DFT results

| Crystal | Case | Theory | Remark | ¹¹⁵In NMR quadrupolar coupling parameter C_Q [MHz] |
|---|---|---|---|---|
| a-InGaZnO4 | In atom (bonded to 6 O; 3.92 Å from the defect) at an O vacancy (charge +2; the missing O was bonded to 1 In and 3 Zn; nearest metals Zn at 2.0 Å, In at 2.2 Å, Zn at 2.4 Å, Zn at 2.7 Å and Zn at 3.3 Å) | LAK on r²SCAN geometries | such values missed their lab check, which had only other elements; a learned potential made the glass; includes a lasting rearrangement of the glass | -121 |